| Formula | Case | Theory | Remark | Static-lattice sublimation energy [kJ mol⁻¹] | ΔH_sub(298 K) estimated as ΔE_static − 2RT [kJ mol⁻¹] | Cohesive energy of the crystal relative to unrelaxed molecules [kJ mol⁻¹] | ΔE_relax (isolated molecule, crystal geometry → optimized geometry) [kJ mol⁻¹] |
|---|---|---|---|---|---|---|---|
| solid In2(C10H22N2O2)(iPr)4 (C10H22N2O2 has SMILES CC(C)(C)N([O-])CCN([O-])C(C)(C)C) | molecular crystal, P21/c symmetry, primitive-cell Z = 4, hypothetical structure with the Ga analogue as template | rev-vdW-DF2 | this method missed its lab check on differences between like compounds; the real compound may be bridged, and far less volatile; this functional's sublimation energies depend on the pseudopotentials | 143.9 | 138.9 | 154.5 | -10.7 |